DFT results

With DFT (r2SCAN), we obtain for RhIr<sub>2</sub>Pd (space group No. 166) an unscreened intraband plasma energy of 7.54 eV, a lowest unscreened intraband plasma energy over electric-field directions of 6.85 eV, a Q<sub>LSP</sub> (−ε′/ε″) at 633 nm of 1.0, an α<sub>s</sub> (opaque sample) of 18 %, a VLT (10 nm film) of 12 % and a spectral width of the indefinite-permittivity range of 0.00 eV.
Calculations on RuRh<sub>2</sub>Pd<sub>2</sub> (space group No. 164) with DFT (r2SCAN) yield an unscreened intraband plasma energy of 6.93 eV, a lowest unscreened intraband plasma energy over electric-field directions of 4.99 eV, a ħω of the lowest plasmon of 8.91 eV, a Q<sub>LSP</sub> (−ε′/ε″) at 633 nm of 1.1, an α<sub>s</sub> (opaque sample) of 19 % and a VLT (10 nm film) of 12 %.
With DFT (r2SCAN), we obtain for Ba<sub>2</sub>Pd<sub>6</sub>SiP (space group No. 166) an unscreened intraband plasma energy of 2.97 eV, a lowest unscreened intraband plasma energy over electric-field directions of 2.40 eV, a ħω of the lowest plasmon of 10.77 eV, an α<sub>s</sub> (opaque sample) of 51 %, a VLT (10 nm film) of 30 % and a spectral width of the indefinite-permittivity range of 0.00 eV.
Calculations on V<sub>3</sub>GaC<sub>2</sub> (space group No. 194) with DFT (r2SCAN) yield an unscreened intraband plasma energy of 3.54 eV, a lowest unscreened intraband plasma energy over electric-field directions of 1.88 eV, a ħω of the lowest plasmon of 13.34 eV, an α<sub>s</sub> (opaque sample) of 46 %, a VLT (10 nm film) of 25 % and a spectral width of the indefinite-permittivity range of 0.00 eV.
With r2SCAN+rVV10, we obtain for Pt<sub>2</sub>Te<sub>3</sub> (space group No. 167) an unscreened intraband plasma energy of 3.84 eV, a lowest unscreened intraband plasma energy over electric-field directions of 3.75 eV, a ħω of the lowest plasmon of 18.52 eV, an α<sub>s</sub> (opaque sample) of 40 %, a VLT (10 nm film) of 24 % and a spectral width of the indefinite-permittivity range of 0.00 eV.
With DFT (r2SCAN), we obtain for Ca<sub>4</sub>Pt<sub>2</sub>Ag (space group No. 166) an unscreened intraband plasma energy of 3.45 eV, a lowest unscreened intraband plasma energy over electric-field directions of 3.32 eV, a ħω of the lowest plasmon of 10.69 eV, a Q<sub>LSP</sub> (−ε′/ε″) at 633 nm of 0.37, an α<sub>s</sub> (opaque sample) of 41 % and a VLT (10 nm film) of 35 %.
With DFT (r2SCAN), we obtain for LaPd (space group Pnma) an unscreened intraband plasma energy of 3.17 eV, a lowest unscreened intraband plasma energy over electric-field directions of 2.73 eV, a ħω of the lowest plasmon of 10.72 eV, a Q<sub>LSP</sub> (−ε′/ε″) at 633 nm of 0.06, an α<sub>s</sub> (opaque sample) of 45 % and a VLT (10 nm film) of 31 %.
With DFT (r2SCAN), we obtain for Y<sub>2</sub>PdGa (space group No. 123) an unscreened intraband plasma energy of 3.87 eV, a lowest unscreened intraband plasma energy over electric-field directions of 3.30 eV, a ħω of the lowest plasmon of 11.54 eV, a Q<sub>LSP</sub> (−ε′/ε″) at 633 nm of 0.15, an α<sub>s</sub> (opaque sample) of 43 % and a VLT (10 nm film) of 30 %.
Calculations on ZrPdAgIn (space group No. 216) with DFT (r2SCAN) yield an unscreened intraband plasma energy of 3.86 eV, a ħω of the lowest plasmon of 12.70 eV, an interband transition threshold of 0.33 eV, an α<sub>s</sub> (opaque sample) of 50 %, a VLT (10 nm film) of 35 % and a mean ε2 over 800–2500 nm (interband only, no Drude term) of 26.
With DFT (r2SCAN), we obtain for La<sub>7</sub>Co<sub>2</sub>Sn<sub>3</sub> (space group No. 65) an unscreened intraband plasma energy of 2.33 eV, a lowest unscreened intraband plasma energy over electric-field directions of 1.01 eV, a ħω of the lowest plasmon of 11.90 eV, an α<sub>s</sub> (opaque sample) of 45 %, a VLT (10 nm film) of 24 % and a spectral width of the indefinite-permittivity range of 0.00 eV.
Calculations on V3Cr2B6 (space group Cmmm) with DFT (r2SCAN) yield an unscreened intraband plasma energy of 4.23 eV, a lowest unscreened intraband plasma energy over electric-field directions of 3.69 eV, an α<sub>s</sub> (opaque sample) of 41 %, a VLT (10 nm film) of 24 %, a spectral width of the indefinite-permittivity range of 0.00 eV and a mean ε2 over 800–2500 nm (interband only, no Drude term) of 42.
Calculations on ThMgPd<sub>2</sub>Ge<sub>2</sub> (space group No. 164) with DFT (r2SCAN) yield an unscreened intraband plasma energy of 4.76 eV, a ħω of the lowest plasmon of 15.26 eV, an α<sub>s</sub> (opaque sample) of 46 %, a VLT (10 nm film) of 32 %, a spectral width of the indefinite-permittivity range of 0.00 eV and a mean ε2 over 800–2500 nm (interband only, no Drude term) of 22.
With DFT (r2SCAN), we obtain for La<sub>2</sub>PdGa<sub>3</sub> (space group No. 194) an unscreened intraband plasma energy of 3.67 eV, a lowest unscreened intraband plasma energy over electric-field directions of 3.43 eV, a ħω of the lowest plasmon of 12.64 eV, a Q<sub>LSP</sub> (−ε′/ε″) at 633 nm of 0.01, an α<sub>s</sub> (opaque sample) of 39 % and a VLT (10 nm film) of 16 %.
Calculations on Y<sub>3</sub>GeTe<sub>2</sub> (space group No. 15) with r2SCAN+rVV10 yield an unscreened intraband plasma energy of 3.58 eV, a lowest unscreened intraband plasma energy over electric-field directions of 3.31 eV, a ħω of the lowest plasmon of 1.09 eV, an above-plasmon transparency window width of 0.00 eV, an α<sub>s</sub> (opaque sample) of 63 % and a VLT (10 nm film) of 44 %.
With DFT (r2SCAN), we obtain for MgZrSn (space group No. 129) an unscreened intraband plasma energy of 3.30 eV, a lowest unscreened intraband plasma energy over electric-field directions of 2.69 eV, a ħω of the lowest plasmon of 15.20 eV, an α<sub>s</sub> (opaque sample) of 47 %, a VLT (10 nm film) of 23 % and a spectral width of the indefinite-permittivity range of 0.00 eV.
With DFT (r2SCAN), we obtain for Hf<sub>4</sub>N<sub>3</sub> (space group No. 139) an unscreened intraband plasma energy of 4.51 eV, a lowest unscreened intraband plasma energy over electric-field directions of 4.34 eV, a Q<sub>LSP</sub> (−ε′/ε″) at 633 nm of 0.45, an α<sub>s</sub> (opaque sample) of 40 %, a VLT (10 nm film) of 35 % and a mean ε2 over 800–2500 nm (interband only, no Drude term) of 35.
With DFT (r2SCAN), we obtain for Hf<sub>2</sub>MoZn<sub>2</sub> (space group No. 65) an unscreened intraband plasma energy of 4.52 eV, a lowest unscreened intraband plasma energy over electric-field directions of 2.60 eV, a ħω of the lowest plasmon of 16.15 eV, an α<sub>s</sub> (opaque sample) of 46 %, a VLT (10 nm film) of 31 % and a spectral width of the indefinite-permittivity range of 0.00 eV.
Calculations on Sr2LaIn (space group P4mm) with DFT (r2SCAN) yield an unscreened intraband plasma energy of 2.37 eV, a lowest unscreened intraband plasma energy over electric-field directions of 1.30 eV, a ħω of the lowest plasmon of 9.30 eV, a Q<sub>LSP</sub> (−ε′/ε″) at 633 nm of 0.58, an α<sub>s</sub> (opaque sample) of 42 % and a VLT (10 nm film) of 40 %.
With DFT (r2SCAN), we obtain for Pd3Au2In2 (space group R-3m) an unscreened intraband plasma energy of 6.82 eV, a lowest unscreened intraband plasma energy over electric-field directions of 6.09 eV, a Q<sub>LSP</sub> (−ε′/ε″) at 633 nm of 0.83, an α<sub>s</sub> (opaque sample) of 29 %, a VLT (10 nm film) of 42 % and a spectral width of the indefinite-permittivity range of 0.00 eV.
Calculations on CaIrZn<sub>3</sub> (space group No. 63) with DFT (r2SCAN) yield an unscreened intraband plasma energy of 3.86 eV, a lowest unscreened intraband plasma energy over electric-field directions of 3.73 eV, a ħω of the lowest plasmon of 12.72 eV, a Q<sub>LSP</sub> (−ε′/ε″) at 633 nm of 0.36, an α<sub>s</sub> (opaque sample) of 38 % and a VLT (10 nm film) of 33 %.
Calculations on Zr3AuZn2 (space group P4/mmm) with DFT (r2SCAN) yield an unscreened intraband plasma energy of 3.26 eV, a lowest unscreened intraband plasma energy over electric-field directions of 2.69 eV, a ħω of the lowest plasmon of 14.02 eV, a Q<sub>LSP</sub> (−ε′/ε″) at 633 nm of 0.11, an α<sub>s</sub> (opaque sample) of 43 % and a VLT (10 nm film) of 25 %.
With DFT (r2SCAN), we obtain for Ca<sub>2</sub>Pd<sub>2</sub>P (space group No. 15) an unscreened intraband plasma energy of 1.75 eV, a lowest unscreened intraband plasma energy over electric-field directions of 1.26 eV, a ħω of the lowest plasmon of 11.55 eV, an α<sub>s</sub> (opaque sample) of 52 %, a VLT (10 nm film) of 33 % and a spectral width of the indefinite-permittivity range of 0.00 eV.
Calculations on Ba<sub>2</sub>SrLaO<sub>4</sub> (space group No. 10) with DFT (r2SCAN) yield an unscreened intraband plasma energy of 3.61 eV, a lowest unscreened intraband plasma energy over electric-field directions of 3.21 eV, a ħω of the lowest plasmon of 1.92 eV, an interband transition threshold of 4.90 eV, an above-plasmon transparency window width of 2.98 eV and an α<sub>s</sub> (opaque sample) of 59 %.
With DFT (r2SCAN), we obtain for Pt<sub>2</sub>ZnAl (space group No. 123) an unscreened intraband plasma energy of 7.45 eV, a lowest unscreened intraband plasma energy over electric-field directions of 6.29 eV, a ħω of the lowest plasmon of 18.35 eV, a Q<sub>LSP</sub> (−ε′/ε″) at 633 nm of 0.51, an α<sub>s</sub> (opaque sample) of 36 % and a VLT (10 nm film) of 41 %.
With DFT (r2SCAN), we obtain for Ni<sub>3</sub>PdAl<sub>4</sub> (space group No. 123) an unscreened intraband plasma energy of 7.18 eV, a lowest unscreened intraband plasma energy over electric-field directions of 7.06 eV, a ħω of the lowest plasmon of 18.07 eV, a Q<sub>LSP</sub> (−ε′/ε″) at 633 nm of 0.08, an α<sub>s</sub> (opaque sample) of 36 % and a VLT (10 nm film) of 49 %.
Calculations on LaRh<sub>3</sub>Sb (space group No. 63) with DFT (r2SCAN) yield an unscreened intraband plasma energy of 3.29 eV, a lowest unscreened intraband plasma energy over electric-field directions of 2.55 eV, a ħω of the lowest plasmon of 11.37 eV, an α<sub>s</sub> (opaque sample) of 42 %, a VLT (10 nm film) of 23 % and a spectral width of the indefinite-permittivity range of 0.00 eV.
Calculations on ScCo<sub>2</sub>B<sub>2</sub>C (space group No. 139) with DFT (r2SCAN) yield an unscreened intraband plasma energy of 3.04 eV, a lowest unscreened intraband plasma energy over electric-field directions of 1.98 eV, a ħω of the lowest plasmon of 20.03 eV, a Q<sub>LSP</sub> (−ε′/ε″) at 633 nm of 0.04, an α<sub>s</sub> (opaque sample) of 42 % and a VLT (10 nm film) of 21 %.
Calculations on CaPd<sub>4</sub>ZnAl<sub>2</sub> (space group No. 166) with DFT (r2SCAN) yield an unscreened intraband plasma energy of 5.75 eV, a lowest unscreened intraband plasma energy over electric-field directions of 4.70 eV, a ħω of the lowest plasmon of 11.81 eV, a Q<sub>LSP</sub> (−ε′/ε″) at 633 nm of 0.59, an α<sub>s</sub> (opaque sample) of 30 % and a VLT (10 nm film) of 38 %.
With DFT (r2SCAN), we obtain for Hf<sub>4</sub>InC<sub>3</sub> (space group No. 194) an unscreened intraband plasma energy of 3.32 eV, a lowest unscreened intraband plasma energy over electric-field directions of 1.72 eV, a ħω of the lowest plasmon of 16.53 eV, an α<sub>s</sub> (opaque sample) of 49 %, a VLT (10 nm film) of 26 % and a spectral width of the indefinite-permittivity range of 0.00 eV.
Calculations on Zr3Rh4Ge2Si2 (space group Immm) with DFT (r2SCAN) yield an unscreened intraband plasma energy of 3.16 eV, a lowest unscreened intraband plasma energy over electric-field directions of 2.43 eV, a ħω of the lowest plasmon of 19.41 eV, an α<sub>s</sub> (opaque sample) of 46 %, a VLT (10 nm film) of 20 % and a spectral width of the indefinite-permittivity range of 0.00 eV.
With DFT (r2SCAN), we obtain for MgNi<sub>2</sub>Sn (space group No. 194) an unscreened intraband plasma energy of 5.86 eV, a lowest unscreened intraband plasma energy over electric-field directions of 4.55 eV, a ħω of the lowest plasmon of 14.77 eV, a Q<sub>LSP</sub> (−ε′/ε″) at 633 nm of 0.21, an α<sub>s</sub> (opaque sample) of 40 % and a VLT (10 nm film) of 33 %.
Calculations on Sr<sub>3</sub>Ag<sub>4</sub>Zn<sub>2</sub> (space group No. 12) with DFT (r2SCAN) yield an unscreened intraband plasma energy of 4.82 eV, a lowest unscreened intraband plasma energy over electric-field directions of 3.85 eV, a ħω of the lowest plasmon of 4.37 eV, an above-plasmon transparency window width of 0.00 eV, a Q<sub>LSP</sub> (−ε′/ε″) at 633 nm of 0.96 and an α<sub>s</sub> (opaque sample) of 29 %.